Within r²SCAN ΔSCF on HSE06 geometries, an Al atom (bonded to 3 O at 1.73 to 1.74 Å and 1 Cl at 2.18 Å; bonded to the added Cl; 3.9 Å into the amorphous Al2O3 from the interface) at an O vacancy with added Cl (charge +1; 2.1 Å into the amorphous Al2O3 from the interface) in a stack of a-Al$_{2}$O$_{3}$/a-InGaZnO$_{4}$ stack (remark: atoms' shifts narrowly missed their lab check; one small model of the interface; includes a wider rearrangement of the stack; the frozen core made Al's shifts 12% off in test molecules) is found to have an Al 2p core-level shift (CLS) referenced to the same atom in the defect-free cell of 0.75 eV. Within r²SCAN ΔSCF, the $\mathrm{S_{N}}$–$\mathrm{Si_{Al}}$ complex in wurtzite AlN (space group P6$_{3}$mc, hexagonal) (charge 0, atom: Al with 3 N at 1.85 to 1.86 Å and 1 S at 2.24 Å, 2.2 Å from the defect) (remark: such values missed their lab check, which had only other elements) is found to have an Al 2p BE shift vs. pristine crystal of 0.20 eV, an initial-state contribution to the Al 2p core-level shift relative to the perfect crystal of 0.30 eV and a ΔE$_{B}$(Al 2p) due to final-state effects (vs. the pristine host) of -0.10 eV. Within HSE06 ΔSCF, an Al atom (bonded to 4 O at 1.75 to 1.91 Å; 3.1 Å from the defect's centre; 1.8 Å into the amorphous Al2O3 from the interface) at an O vacancy with added 2 H (charge +4; 2.0 Å into the amorphous Al2O3 from the interface) in a stack of a-Al$_{2}$O$_{3}$/a-SiO$_{2}$ stack (remark: atoms' shifts narrowly missed their lab check; one small model of the interface; includes a wider rearrangement of the stack; an unsure alignment; atoms move off their sites; the passivant doesn't stay bonded at the defect; the frozen core made Al's shifts 12% off in test molecules) is found to have an Al 2p binding energy shift relative to the average inside the defect-free amorphous Al$_{2}$O$_{3}$ of 2.94 eV.